[DFT-r2SCAN] CaCu5-type LaNi5: density = 8.56 g/cm³, energy above the convex hull of competing phases = -33 meV/atom, E_coh = 4.77 eV atom⁻¹, density of states at the Fermi energy = 0.70 per eV per atom [experiment: density 8.27 g/cm³ (CaCu5 type, from unit cell)]
[r2SCAN+rVV10] Bi3Se4Br (space group C2/m): density = 7.37 g/cm³, energy above the convex hull of competing phases = 4 meV/atom, E_coh = 3.00 eV atom⁻¹
[DFT-r2SCAN] K2CaP2O6 (space group C2/m, monoclinic): density = 2.83 g/cm³, energy above the convex hull of competing phases = -7 meV/atom, E_coh = 5.16 eV atom⁻¹
[DFT-r2SCAN] ScPt5Al2 (space group I4/mmm, tetragonal): density = 14.75 g/cm³, energy above the convex hull of competing phases = -28 meV/atom, density of states at the Fermi energy = 0.18 per eV per atom